Compound	Space group	Case	Method	Remark	Result
Ba3HfMn2O9	No. 164	-	r²SCAN	doubtful	m_e* 0.60 m_e
BaCu2O2	No. 141	ε = +2% along [100], all other strain components zero	GGA-PBEsol	-	m_e* 0.34 m_e
MnRh2Pt6	No. 12	-	GGA-PBEsol	not the ground state	average Pt-site bond length (12 nearest neighbors) 2.743 angstrom
NbSeSH	No. 160	-3% strain applied along the [11-20] axis	AM05	-	computed band gap 1.45 eV
BiSF	P3m1	-	HSE06+D3(BJ)	doubtful: it includes the strain energy of another functional's geometry	relative energy vs. the Pnma polymorph 86.01 meV/atom
C2H8Cl2N4Se2Zn	No. 2	-	GGA-PBEsol	doubtful	directionally averaged hole effective mass (harmonic mean) 4.236 m_e
ReFe5Ni	R3m	-	GGA-PBEsol	-	net magnetization 1.18 Bohr magnetons per atom
GaBAs2	No. 26	-	HSE	-	cell volume per atom 17.8 Å³/atom
Fe9Mo3Co2	No. 38	P = 15 GPa	r²SCAN	doubtful	net magnetization 1.75 Bohr magnetons per atom
Sr2Rh4CuSb3	No. 115	-	HSE	-	average DOS within approximately ±0.2 eV of the Fermi level 0.430 states/eV per atom
Cr4Zn2CS	No. 164	-	MVS	not the ground state; doubtful	net magnetization 0.49 Bohr magnetons per atom
CoNi3Ge2	P4mm	on the lattice of PtNi3Ge2	PBEsol+SOC	-	net magnetization 0.07 Bohr magnetons per atom